Computed values

crystal	case	method	remark	result
rutile TiO2(110) slab chlorinated to 2.6 terminal Cl and 2.6 bridging Cl per square nanometer	etch step *TiCl + *O + HF(g) + HF(g) → *TiCl-F + *O-H + HF(g) (HF splitting its H-F bond over TiCl and O, with a second HF as the proton's relay), 1.15 nm² cell	r2SCAN+rVV10	includes the strain of a crowded layer; sensitive to the slab's thickness	zero-point correction to the co-adsorption energy of both molecules before reaction 0.14 eV
α-cristobalite SiO2(101) slab terminated by 4.9 single Si–OH groups per nm² of surface	etch step (*O)3GeF + HF(g) + H2O(g) → (*O)2GeF2 + *OH + H2O(g) (HF breaking the Ge-O back bond, with H2O as the proton's relay; Ge in place of the reacting Si atom), 1.63 nm² cell	r2SCAN+rVV10	-	zero-point correction to the co-adsorption energy of both molecules before reaction 0.19 eV
(2×1)-reconstructed Si(100) with OH/H-capped dimers (one of each per dimer), every OH on the same side of the row	etch step (*Si)2(*SiH)Si(OH) + HF(g) + HF(g) → (*Si)2(*SiH)SiF + HF(g) + H2O(g) (HF replacing OH, with a second HF as the proton's relay), 1.18 nm² cell	r2SCAN+rVV10	-	zero-point correction to the co-adsorption energy of both molecules before reaction 0.18 eV; zero-point correction to the reaction energy (from the separated reactants to the separated products) 0.02 eV
fluorinated monoclinic HfO2(-111), with 18.3 F per nm²	etch step *HfF5 + *O + HF(g) + H2O(g) → *HfF5-F + *O-H + H2O(g) (HF splitting its H-F bond over HfF5 and O, with H2O as the proton's relay), 1.31 nm² cell	r2SCAN+rVV10	the surface is metastable, as it has a lower form	zero-point correction to the co-adsorption energy of both molecules before reaction 0.22 eV
H-terminated Ge(111) (one H per surface Ge atom)	etch step (*Ge)SiI3 + HF(g) + H2O(g) → *GeH + H2O(g) + SiI3F(g) (HF breaking the last Si-Ge back bond, with H2O as the proton's relay), 1.25 nm² cell	r2SCAN+rVV10	-	zero-point correction to the co-adsorption energy of both molecules before reaction 0.15 eV; zero-point correction to the reaction energy (from the separated reactants to the separated products) 0.01 eV
AlN(0001), with three F for every four top Al atoms	etch step *AlF + *N + HF(g) + H2O(g) → *AlF-F + *N-H + H2O(g) (HF splitting its H-F bond over AlF and N, with H2O as the proton's relay), at a site with one N that starts bonded to Al at 1.91, Al at 1.93, Al at 1.94 and Al at 1.95 Å, 1.00 nm² cell	r2SCAN+rVV10	the polar slab has an unscreened field	zero-point correction to the co-adsorption energy of both molecules before reaction 0.22 eV
amorphous InGaZnO4 with an OH coverage of 6.9 nm⁻²	etch step *Ga + *OH + HCl(g) + H2O(g) → *Ga-Cl + H2O(g) + H2O(g) (HCl turning OH into H2O, with H2O as the proton's relay, with its Cl going to Ga), 1.16 nm² cell	r2SCAN+rVV10	one patch of a glass that a learned potential made; the surface is metastable, as it has a lower form	zero-point correction to the co-adsorption energy of both molecules before reaction 0.14 eV; zero-point correction to the reaction energy (from the separated reactants to the separated products) 0.05 eV
Si0.5Ge0.5(100)-(2×1), with one H on each dimer atom	etch step (*Ge)2(*GeH)SiF + HF(g) + H2O(g) → (*Ge)2SiF2 + *GeH2 + H2O(g) (HF breaking the Si-Ge dimer bond, with H2O as the proton's relay), at a site where one Si atom starts bonded to F at 1.61, Ge at 2.38, Ge at 2.39, Ge at 2.45 Å, 1.22 nm² cell	r2SCAN+rVV10	one random arrangement of the alloy	zero-point correction to the co-adsorption energy of both molecules before reaction 0.17 eV; zero-point correction to the reaction energy (from the separated reactants to the separated products) 0.03 eV